Computed values

[HSE06+D3] SbNO2F6 (Cmmm) (remark: doubtful: two programs disagree under rev-vdW-DF2): volume = 14 Å3/atom